With TASK, we obtain for the V_O + 2H defect close to the interface of SiO2 on the polar faces of Al0.25Ga0.75N (1.0 Å into amorphous SiO2 from interface 1 (metal-polar Al0.25Ga0.75N(0001)/SiO2)) (remark: one site in one model; a metastable level in HSE06; the same calculation in HSE06 missed its lab check) a transition level above valence band of Al0.25Ga0.75N (+2/+1) of 2.93 eV and a transition level above valence band of Al0.25Ga0.75N (+1/0) of 0.35 eV.
With r2SCAN meta-GGA, we obtain for N on O's site near the interface of Al2O3 on Al0.25Ga0.75N(0001) (1.7 Å into the amorphous Al2O3 from interface 2, the N face, (000-1), of Al0.25Ga0.75N against Al2O3, at a site bonded to 3 Al) (remark: one site in one model; the glass itself may hold the carrier; includes a wider rearrangement of the stack; not converged with the cell's size; the same calculation in HSE06 missed its lab check) a transition level above valence band of Al0.25Ga0.75N (+2/0) of 0.11 eV.